Task: estimate the RPBE ΔSCF on r2SCAN+rVV10 geometries result for a surface Co atom (bonded to 9 Co, and to Cl of the adsorbate; 0.1 Å above the adsorbate-free surface's top heavy atom; one of 2 alike) beside intact adsorbed MoO2Cl2 on adsorbate-free Co (0001) facet (1.19 nm⁻² coverage) (remark: its lab check passed, but had no case like this; partly dissociated, with a bond stretched by over 18%; its calibration, in a metal, may not carry over; at best metastable, as a reacted form is lower; about the mean of a spin-split line).
Answer: binding energy of the Co 2p3/2 photoemission line (zero at the Fermi level, calibrated using one measured line) 778.08 eV

Task: estimate the PBEsol ΔSCF on r2SCAN+rVV10 geometries result for a surface Co atom (bonded to 7 Si, and to I of the adsorbate; 0.5 Å below the adsorbate-free surface's top heavy atom) beside reacted HI (split into I (on Co and Si) and H (on Co)) on clean CoSi2(111) surface with Si–Co–Si trilayer termination (0.91 nm⁻² coverage) (remark: its lab check passed, but had no case like this; its calibration, in a metal, may not carry over; other products may be lower).
Answer: binding energy of the Co 2p3/2 photoemission line (zero at the Fermi level, calibrated using one measured line) 778.32 eV